Computed values

When AgLaMgSi2(100) surface (#119) (6.4 Å film) is calculated with r²SCAN, the mean distance to the nearest neighbour is 2.616 Å, the distance between the film's outermost nuclei is 5.054 Å and the shortest distance between two atoms is 2.315 Å.
We ran r²SCAN on the (100) surface of MgPd2 (Pnma) (10.9 Å film) and found that its mean distance to the nearest neighbour is 2.659 Å, its distance between the film's outermost nuclei is 9.892 Å and its shortest distance between two atoms is 2.627 Å.
When Ba2Se3(010) surface (#2) (14.7 Å film) is calculated with HSE, the mean distance to the nearest neighbour is 2.859 Å, the distance between the film's outermost nuclei is 13.38 Å and the shortest distance between two atoms is 2.431 Å.
When AuAsTe(001) surface (#2) (12.1 Å film) is calculated with GGA-PBEsol, the mean distance to the nearest neighbour is 2.585 Å, the distance between the film's outermost nuclei is 9.420 Å and the shortest distance between two atoms is 2.533 Å.
We ran HSE on ZnBa3N2O(110) surface (#123) (8.6 Å film) and found that its mean distance to the nearest neighbour is 2.263 Å, its distance between the film's outermost nuclei is 5.872 Å and its shortest distance between two atoms is 1.827 Å.
We ran HSE on ZnCdO2(010) surface (#33) (6.9 Å film) and found that its mean distance to the nearest neighbour is 1.963 Å, its distance between the film's outermost nuclei is 5.395 Å and its shortest distance between two atoms is 1.863 Å.
When a (110) film of ZrTaC (about 9 Å thick (on the ordered crystal's own axes), with Ge for the outermost C) is calculated with GGA-PBEsol, the mean distance to the nearest neighbour is 2.222 Å, the height between the outermost atoms is 9.044 Å and the distance from a replaced site to the nearest atom of the rest of the film is 2.587 Å.
When a (100) film of SrPd4Si4 (about 8 Å thick (on the ordered crystal's own axes), with Cu for the outermost Pd) is calculated with GGA-PBEsol, the mean distance to the nearest neighbour is 2.452 Å, the height between the outermost atoms is 7.074 Å and the distance from a replaced site to the nearest atom of the rest of the film is 2.306 Å.